Calculated properties

Q: What does r2SCAN, from the optical spectrum give for ScMg6AlB4 (scandium magnesium aluminum boride) (P-6m2)?
A: The plasma energy of the free electrons is 5.50 eV.

Task: estimate the GLLB-SC result for SrMg5SbAs3 (P3m1).
Answer: calculated excess of the least direct gap over the band gap in GLLB-SC 0.10 eV

Task: estimate the r2SCAN+rVV10 result for Li2HgOBr2 (Cmc2_1).
Answer: formation energy -1.3 eV per atom

Task: estimate the the learned potential PET-OMATPES, at its own relaxed structure and not DFT's result for U2BeB24 (uranium beryllium boride) (P-4m2).
Answer: volume in a learned potential, at its own relaxed structure 7.71 Å³ per atom, formation energy in a learned potential, at its own relaxed structures -0.254 eV per atom and energy above rivals in a learned potential, at its own relaxed structures 28 meV per atom

Q: What does PBEsol, harmonic give for CsNaPO3F (P21/m)?
A: The lowest optical phonon at Γ (negative if imaginary) by PBEsol is 35 cm⁻¹, the highest phonon at Γ without the LO shift by PBEsol is 1129 cm⁻¹, the lowest phonon among the waves that double the cell (negative if imaginary) by PBEsol is 26 cm⁻¹, the most imaginary phonon (negative, or 0 if there is none) by PBEsol is 0 cm⁻¹, the top of the phonon spectrum by PBEsol is 1180 cm⁻¹ and the mean phonon frequency by PBEsol is 361 cm⁻¹.

Q: What does DFT (r2SCAN) give for NaPb2SbTe4 (C2/m)?
A: The magnetic moment is 0.0 μB per atom.

Q: What does hybrid DFT (HSE06) give for Be3Pt2Se5 (I-4m2)?
A: The calculated band gap is 2.1 eV.

Task: estimate the DD-r2SCANH with spin-orbit coupling result for Ba2LuBiO6 (Fm-3m).
Answer: calculated band gap 4.5 eV

Q: What does r2SCAN+rVV10 give for LiGaGeSe4 (I-4)?
A: The calculated band gap is 2.2 eV.

Task: estimate the DFT (r2SCAN) result for the Li-Pt-Cu compound LiPt2Cu (P2/m).
Answer: volume 14 Å³ per atom

Task: estimate the DFT (r2SCAN) result for Ag2GeS3 (Cmc2_1).
Answer: static dielectric constant 10

Task: estimate the DFT (r2SCAN) result for TiGe2O6 (P4_2/mnm) (temperature: 300, grain: 20).
Answer: lattice thermal conductivity in its best direction at 300 K by the Boltzmann equation in r2SCAN 19.83 W/(m K), mean lattice thermal conductivity with one isotope of each element at 300 K by the Boltzmann equation in r2SCAN 17.65 W/(m K), share of the heat-carrying phonons' scattering that is by four-phonon collisions at 300 K by the Boltzmann equation in r2SCAN 4 % and free path beyond which half of the heat is carried at 300 K by the Boltzmann equation in r2SCAN 48.1 nm

Q: What does DFT (r2SCAN) give for the Mg-Pt-Al compound MgPtAl (F-43m)?
A: The share of sunlight that a flat surface absorbs is 23 %, the plasmonic quality −ε1/ε2 at 633 nm is 2.03, the reflectance at 633 nm is 83 %, the transmittance of daylight through a film 10 nm thick is 37 %, the contrast of the reflectance between polarisations at 633 nm is 0 points and the ratio of the second-greatest to the greatest of the three principal plasma energies is 1.

Q: What does r2SCAN with independent particles and HSE06's gap, at 589 nm give for BaGeN2 (Cmce)?
A: The birefringence at 589 nm, if that lies below the direct gap is 0.021 and the refractive index at 589 nm, if that lies below the direct gap is 2.33.

Task: estimate the DFT (r2SCAN) result for LiAsTe2 (Cc).
Answer: calculated band gap 0.7 eV

Q: What does r2SCAN+rVV10 give for K3Ag2Cl5 (potassium silver chloride) (Imm2)?
A: The magnetic moment is 0.0 μB per atom.

Q: What does DFT (r2SCAN) give for TlPaO4 (thallium protactinium oxide) (R-3m)?
A: The electronic permittivity is 6.43, the lowest optical vibration is 77 cm⁻¹ and the highest vibration at Γ, with the longitudinal shift is 570 cm⁻¹.

Task: estimate the DFT (r2SCAN) result for the Ti-Pd-In compound TiPd3In2 (P-3m1).
Answer: formation energy -0.6 eV per atom

Q: What does r2SCAN+rVV10 with independent particles and HSE06's gap give for NaNbOF4 (Cc)?
A: The electronic permittivity by independent particles is 2.55, the Abbe number is 40.0, the spread of the onset of absorption between polarisations is 0.36 eV, the limiting solar efficiency of a film 500 nm thick is 0.0 % and the absorption coefficient at 589 nm is 0.00 per μm.

Q: What does r2SCAN+rVV10 give for LiGeBS4 (I-4)?
A: The volume is 18 Å³ per atom.

Q: What does DFT (r2SCAN) give for half-Heusler lithium zinc phosphide?
A: The electronic permittivity by r2SCAN is 8.81.

Task: estimate the r2SCAN, for the best-conducting or the mean polarisation result for the Sr-Tl compound SrTl5 (P-62m) (remark: above a zero of ε1 at 0.64 eV that is too damped to count).
Answer: energy of the lowest plasmon for the best-conducting or the mean polarisation 9.96 eV

Q: What does r2SCAN+rVV10 give for Li6Zn5Si2 (lithium zinc silicide) (R3m)?
A: The magnetic moment is 0.0 μB per atom.

Q: What does r2SCAN+rVV10 give for Sr2MgO2Cl2 (I4/mmm)?
A: The volume is 18 Å³ per atom.

Q: What does DFT (r2SCAN) give for Ru3AlC (ruthenium aluminum carbide) (Pm-3m)?
A: The formation energy is -0.1 eV per atom.

Q: What does Boltzmann equation in r2SCAN give for potassium selenide (Pnma) (temperature: 300)?
A: The mean lattice thermal conductivity at 300 K by the Boltzmann equation in r2SCAN is 0.66 W/(m K).

Q: What does DD-r2SCANH with spin-orbit coupling give for BaPbHf2O6 (barium lead hafnium oxide) (Fm-3m)?
A: The calculated band gap is 4.5 eV.

Q: What does DFT (r2SCAN) give for Ca4AsCl5 (P-3m1)?
A: The calculated band gap is 2.5 eV.

Q: What does HSE06, on the structure from r2SCAN give for BiTaOF6 (Pnma)?
A: The electronic permittivity in HSE06 is 2.94.

Task: estimate the PBE0 result for Cs2BiReO6 (P-1).
Answer: band gap by PBE0 3.18 eV

Q: What does r2SCAN+rVV10 give for LiBeF3 (C2/c)?
A: The lowest optical vibration at Γ is 128 cm⁻¹ and the highest vibration at Γ, with the longitudinal shift is 1040 cm⁻¹.

Q: What does a calculation of effective masses (r2SCAN on PBE0's structure, without spin-orbit coupling) give for LaBiMn2O6 (lanthanum bismuth manganese oxide) (R3)?
A: The hole mass in the lightest direction is 0.69 mₑ, the hole mass in the heaviest direction is 1.09 mₑ, the density-of-states mass of the holes is 3.00 mₑ, the holes' distance to the next band at their edge is 0.06 eV and the holes' least distance to the next band, among the states near their edge is 0.00 eV.